When Pd on Al's site in α-Al2O3 [R-3c] (charge -2, spin 1/2, about C1 symmetry, nucleus: Pd with 6 O at 2.07 to 2.43 Å, part of the defect and with the most spin) is calculated with HSE06 hybrid DFT (remark: transition-metal guests' couplings missed their lab check; the orbital term is left out, and may be large), the isotropic ¹⁰⁵Pd hyperfine coupling a is 105 MHz and the axial ¹⁰⁵Pd hyperfine coupling b (A∥ = a + 2b) is -44.4 MHz.